Crystal	Space group	System	Method	Remark	ΔE_overall per atom removed [eV]
bulk solid phase of AlF3	R-3c	etch reaction AlF3(s) + 2 PMe3(g) → AlF3(PMe3)2(g)	rev-vdW-DF2//r2SCAN+rVV10	only r2SCAN+rVV10 has a lab check's verdict	0.77
bare (0001) face of alpha-phase Al2O3	-	reaction Al* + 3 CH3COOH(g) → Al vacancy holding 3 H + Al(CH3COO)3(g) at a top Al atom (originally bonded to 3 O), 1.37 nm² cell	r2SCAN+rVV10	this method missed its lab check on which materials etch	-2.46